Computed values

aqueous cleavage of the Si-Si bond of Si(SiH3)(NH2)(OH)-SiH3 (a cluster model of silicon with nitrogen) by OH⁻, 3 further explicit waters, etchant at 1 mol/L, associative path by PBE0-D3(BJ)/SMD//B3LYP-D4 (remark: this method missed its lab check) => Gibbs free energy of the reactant complex relative to the separated reactants at 25 °C -10.2 kJ mol⁻¹, Gibbs free energy of the first transition state (Si-O bond formation) relative to the separated reactants at 25 °C 42.6 kJ mol⁻¹, G(first intermediate, adduct) − G(separated reactants) at 25 °C 14.6 kJ mol⁻¹, relative Gibbs energy of TS2 (Si-Si cleavage, 25 °C, separated reactants = 0) 19.2 kJ mol⁻¹, Gibbs free energy of the second intermediate (bond cleaved, new group on the central atom) relative to the separated reactants at 25 °C -9.2 kJ mol⁻¹, G$_{rel}$ of the 3rd TS (H transfer, T = 25 °C, zero at separated reactants) -5.3 kJ mol⁻¹
rearranged OH-terminated amorphous InGaZnO$_4$ with 5.2 OH/nm² replaced by Br, 1.16 nm² cell by r2SCAN+rVV10 (remark: a rebuilt layer, which a real surface needn't reach; from a provisional projection; one patch of a glass that a learned potential made) => avg. ICOHP (Ga–O back bonds, intact), before modification, surface Ga binding 1 added Br -5.51 eV, ICOHP_avg,after of retained Ga–O back bonds for surface Ga coordinated by 1 added Br -5.60 eV
single gas-phase pair of neutral Ca and Te atoms, lowest electronic state found, relative to the separate atoms by scalar-relativistic ωB97M-V (remark: not checked against measurements) => interaction energy ΔE$_{int}$ at 0.6 Å 1037.0 eV, interaction energy ΔE$_{int}$ at 0.7 Å 616.6 eV, interaction energy ΔE$_{int}$ at 0.8 Å 391.7 eV, interaction energy ΔE$_{int}$ at 0.9 Å 260.7 eV, interaction energy ΔE$_{int}$ at 1 Å 178.5 eV, interaction energy ΔE$_{int}$ at 1.1 Å 123.3 eV
wurtzite ZnO in P63mc, Mg on Zn's site next to a vacancy of Zn, charge -1, spin 1/2, about Cs symmetry, nucleus: Zn with 4 O at 1.93 to 2.00 Å, 2.0 Å from the atom with the most spin, mean of 2 alike by HSE => C$_Q$(⁶⁷Zn) 17.8 MHz, η 0.46, Voronoi atomic spin population ρ 0.004 electrons, N$_s$↑ − N$_s$↓ in the atom's PAW sphere -0.005 electrons, net p-electron spin within the atom's projector augmented-wave sphere -0.006 electrons, d-orbital spin population in the atom's PAW sphere 0.015 electrons